Computed values

Within transition-state theory on RPBE with r2SCAN+rVV10's prefactor, a single Ru adatom on Cu(111) with Bi in a quarter of its top layer (remark: not checked against measurements; the adatom is metastable, as it's lower once it enters or rearranges the surface; functionals disagree on its spin; the added element's arrangement is assumed; the prefactor is assumed, and may be tenfold off) is found to have a rate per path of the adatom exchange mechanism with a surface-layer atom at 25 °C of 0.094 s⁻¹, a rate per path of the adatom exchange mechanism with a surface-layer atom at 100 °C of 47 s⁻¹, a rate per path of the adatom exchange mechanism with a surface-layer atom at 250 °C of 57000 s⁻¹ and a rate per path of the adatom exchange mechanism with a surface-layer atom at 400 °C of 2.9e+06 s⁻¹.
a free-standing (-101) film of 8 cation layers cut from monoclinic (P21/c) HfO2 (bare) was studied in LDA on r2SCAN+rVV10 geometries (remark: not checked against measurements), where its surface formation energy (mean of both faces) equals 1.71 J/m2, its energy difference E − Em (m: bulk monoclinic P21/c phase) equals 463.7 meV per cation and its magnitude of the vacuum-level step across the film equals 0.01 eV.
Within RPBE, the asymmetric 37° grain boundary (-1 -1 2 1)/(-1 1 0 0) in hcp Ru (remark: not checked against measurements) is found to have an excess energy of the grain boundary per unit area of 2.08 J/m2.
the reaction NbH2(Cp)* → NbH(Cp)* + H* on Si-terminated NbSi2(10-12) was studied in RPBE//rev-vdW-DF2 (remark: this method puts whole depositions too far uphill; the surface itself rearranges), where its ΔEr (each adsorbed species calculated separately) equals -0.41 eV.
Within LAK on r2SCAN geometries, a Ga atom (neighbours O at 1.85, 1.91 and 1.92 Å; nearest metal Zn at 2.86 Å; 1.73 Å from the defect) with the most spin in its sphere at an O vacancy holding two H (charge +1; as H2; the missing O was bonded to 3 Ga; nearest metals Ga at 1.7 Å, Ga at 2.6 Å, Ga at 2.8 Å, Ga at 2.9 Å and Ga at 3.4 Å) in amorphous GaZnO_x (Ga/Zn = 5/1) (remark: not checked against measurements; a learned potential made the glass; the isotropic part lacks core polarization; this form is never the stable one in HSE06) is found to have a ⁶⁹Ga isotropic hyperfine coupling constant of 4169 MHz, a principal hyperfine parameter Aii(⁶⁹Ga), smallest by absolute value of 4081 MHz, a ⁶⁹Ga hyperfine tensor eigenvalue of second-largest magnitude of 4082 MHz and a principal value of A(⁶⁹Ga) with the largest magnitude of 4343 MHz.
The reaction O-H* + SiPh(OMe)3 → O-Si(OMe)3* + C6H6 (first ligand exchange) on low-cristobalite SiO2(101) with 4.9 single silanol groups per square nanometre (surface cell area 1.63 nm²) was studied in r2SCAN+rVV10, where its Bader atomic charge Q(O) of the reacting atom in the transition-state structure equals -1.54 e, its Bader atomic charge Q(H) of the reacting atom in the transition-state structure equals 0.43 e, its Bader atomic charge Q(Si) of the reacting atom in the transition-state structure equals 3.25 e and its Bader atomic charge Q(C) of the reacting atom in the transition-state structure equals -0.66 e.
a substitutional H on an O site in amorphous indium zinc oxide (In/Zn = 1/2) was studied in HSE06 (remark: a learned potential made the glass; not checked against measurements), where its standard deviation over sites of the reaction energy per H for filling the vacancy from H2 gas, charge state 0 empty and +1 filled, Fermi level at the CBM equals 0.35 eV and its standard deviation over sites of the reaction energy per H for filling the vacancy from H2 gas, charge state +2 empty and +1 filled, Fermi level at the CBM equals 0.42 eV.
the aqueous cleavage of the Ge-O bond of Ge(OH)3-OGe(OH)3 (a cluster model of GeO2) by HF2⁻ (3 further explicit waters, etchant at 1 mol/L, associative path) was studied in PBE0-D3(BJ)/SMD//B3LYP-D4 (remark: this method missed its lab check), where its Gibbs energy of activation at 25 °C taken as the largest increase from the reactants or any preceding minimum equals 23.7 kJ/mol and its log10 of the Eyring rate constant per bond (s⁻¹) at 25 °C and 1 M etchant equals 8.6.
Within LAK ΔSCF on r2SCAN geometries, a Zn atom (with a share of the trapped electrons; neighbours O at 1.94, 2.02 and 2.02 Å; nearest metal In at 2.66 Å; 1.62 Å from the defect) at an O vacancy (charge 0; the missing O was bonded to 1 In, 1 Ga and 2 Zn; nearest metals Zn at 1.6 Å, In at 1.9 Å, Zn at 2.3 Å, Ga at 2.5 Å and Zn at 3.2 Å) in amorphous multicomponent oxide with In, Ga and Zn cations in a mole ratio of 1:1:2 (remark: not checked against measurements; a learned potential made the glass; it may ionize in a larger cell; includes a lasting rearrangement of the glass) is found to have a Zn 2p XPS binding energy shift vs. the mean over Zn atoms in the defect-free film of -0.54 eV.
Within ωB97M-V//r2SCAN+rVV10 with a CCSD(T) cluster correction, the reaction H(g) + Cl* → HCl(g) (abstraction by a radical) at a surface C atom at a step's edge on H-precovered 4H-SiC(0001) surface with bilayer steps, bare only where the reaction needs open sites (neighbouring C atom carrying H, lateral cell area 2.62 nm²) (remark: r2SCAN+rVV10 missed its lab check on barriers) is found to have an Ea from the adsorbed state of 0.12 eV, a TS energy vs. separated reactants of 0.15 eV, a reverse barrier height with respect to the products in their adsorbed state of 1.60 eV and a ΔE‡_overall, largest rise from any state to a subsequent one, desorption step included of 0.18 eV.
One HF molecule in borophosphosilicate glass with three B and two P to 14 Si (modelled as Si28B6P4O75) (at one cell's lowest site, centred 2.1 Å from the nearest atom of the undisturbed glass, closest contact H to O 1.39 Å, at rest) was studied in r2SCAN+rVV10 (remark: the glass is a bond-switching model; for the intact gas, which may also react with the glass), where its net Bader charge on the molecule equals -0.06 e, its separation of the bonded atoms in the molecule equals 1.000 Å, its largest shift in position of a host atom equals 0.26 Å and its deformation energy of the glass equals 0.25 eV.
Within binary-encounter-Bethe (BEB) theory on Hartree-Fock orbitals with an ωB97M-V threshold, gaseous CrOBr (name: bromooxochromium) (remark: not checked against measurements; its ionization threshold is unsure; Hartree-Fock's electronic state may differ from DFT's) is found to have a total ionisation cross section σ_ion for 10 eV electrons of 0.0504 Å², a total ionisation cross section σ_ion for 12 eV electrons of 0.461 Å², a total ionisation cross section σ_ion for 15 eV electrons of 1.65 Å², a total ionisation cross section σ_ion for 20 eV electrons of 3.56 Å², a total ionisation cross section σ_ion for 30 eV electrons of 6.00 Å² and a total ionisation cross section σ_ion for 50 eV electrons of 7.91 Å².
Al-doped rutile TiO2 with 2 Al replacing Ti and 1 O vacancy per 8 formula units (lowest-energy arrangement considered, +1% biaxial epitaxial strain, (101) film, SG P1, axes as in ideal rutile) was studied in PBEsol (remark: the same calculation in PBEsol on the r2SCAN+rVV10 structure missed its lab check), where its ε∞,aa equals 5.42, its ion-clamped dielectric constant along b equals 5.44 and its ε∞ along c equals 6.44.
the gas-phase DEA channel SO2H2 + e⁻ → S(O)H2⁻ (as loosely bound fragments) + O was studied in B2GP-PLYP-D3(BJ)//ωB97X-D3(BJ) (remark: not checked against measurements), where its 0 K thermochemical threshold energy equals 3.50 eV.
Within PBE0-D3(BJ), the gas-phase reaction Ge(NMe2)3(OiPr) → Ge(NMe2)3 + OiPr is found to have a Ge-L bond length in the reactant (L = leaving ligand, bound through O) of 1.774 Å, a total Wiberg-Mayer bond order to the leaving ligand of 0.75, a relaxed stretching force constant of the bond being broken of 364 N/m, a q_Bader(LG), reactant (LG = leaving group) of -0.65 e and an electronic dissociation energy to unrelaxed fragments of 401 kJ/mol.
Within vdW-DF2, CpH adsorbed on bare NiAl(110) (molecular adsorption, coverage 1.08 nm⁻²) (remark: the same calculation in r2SCAN+rVV10 missed its lab check) is found to have an Ead (negative values indicate attraction to the surface) of -0.39 eV.
Within B2GP-PLYP-D3(BJ)//ωB97X-D3(BJ), gaseous SiF2(NHtBu) (name: (tert-butylamido)difluorosilicon) (remark: not checked against measurements) is found to have a vertical ionization potential of 8.24 eV, an ionization energy (adiabatic) of 6.97 eV, a vertical electron affinity of 0.79 eV, an adiabatic electron affinity EA_ad of 1.64 eV and a vertical detachment energy of the anion of 2.49 eV.
the gas-phase ion-pair formation e⁻ + HfCpH → HfCp⁺ + H⁻ + e⁻ was studied in r2SCAN-D4//ωB97X-D3(BJ) (remark: not checked against measurements; a ground state's spin is unsure; a structure keeps a stray imaginary mode), where its 0 K thermochemical threshold energy equals 8.32 eV.
Si-doped t-HfO2 (P42/nmc, 6.25% Si on cation sites) (coherent with the (001) plane of the polar phase at -2% biaxial strain, in its own most stable orientation, one SQS supercell (Hf30Si2O64)) was studied in LDA (remark: the same calculation in r2SCAN+rVV10 missed its lab check; the tetragonal cell is distorted, and is tetragonal only on average), where its ΔE relative to the polar Pca2_1 film equals -28.2 meV per formula unit.
Within harmonic transition-state theory on r2SCAN+rVV10//rev-vdW-DF2, the reaction CHCF2* → CCF2* + H* on Ir(111) (remark: the same calculation in rev-vdW-DF2 missed its lab check on barriers) is found to have a log10(kf/s⁻¹) at 200 °C of 10.8, a log10(kf/s⁻¹) at 300 °C of 11.2, a log10(kf/s⁻¹) at 400 °C of 11.5 and a lg(k_rev/s⁻¹) at 300 °C, site-normalised, unit coverages of 7.6.
HfCl4 adsorbed on a full inhibitor layer of 3-hexyne (bound by hexyne + H* → C6H11*; 2.8 per nm²), less one molecule per cell, on Cu2O(100) slab with 5.6 bridge-bonded OH per nm² (native Cu oxide model) (1.43 nm² surface unit cell) was studied in optB88-vdW//r2SCAN+rVV10 (remark: not checked against measurements; includes a rearrangement of the surface), where its molecular E_ads, negative for exothermic adsorption equals -1.22 eV.
the gas-phase dissociative electron attachment e⁻ + GeMe3(OSiMe3) → GeMe2(OSiMe3)⁻ + CH3 was studied in PBE0-D3(BJ)//ωB97X-D3(BJ) (remark: not checked against measurements), where its 0 K thermochemical threshold energy equals 1.76 eV.
Within HSE06 on r2SCAN geometries, substitutional Mg solute on the In site at a coherent (111) twin boundary in indium arsenide (space group F-43m, #216) (rotational twin, defect charge q = -1) (remark: not checked against measurements) is found to have a dopant segregation energy at the site closest to the fault plane, taken from the side of the polar fault with the lower dopant energy, negative values meaning segregation is favored of -0.003 eV.
Within r2SCAN ΔSCF, an O atom (of a hydroxyl; neighbours Ga at 1.86 Å (which has 4 O), Zn at 1.91 Å (4 O); H at 1.005 Å; 1.0 Å from the defect) at interstitial H (charge +1; as a hydroxyl; nearest metals Zn at 2.4 Å, Ga at 2.5 Å, Zn at 2.6 Å, Zn at 2.8 Å and Zn at 2.9 Å) in amorphous multicomponent oxide with In, Ga and Zn cations in a mole ratio of 1:3:6 (remark: a learned potential made the glass; without the cell's charged background, about 0.2 eV higher per unit of positive charge) is found to have an O 1s XPS binding energy shift vs. the mean over O atoms in the defect-free film of 1.42 eV.